With HSE06, we obtain for La5TiAl2C2 [I4/mmm] (remark: doubtful: the cell and its end members may not have kept one structure) a mixing enthalpy with respect to Pm3̄m Ti₃AlC and Pm3̄m La₃AlC of 88.48 meV atom⁻¹.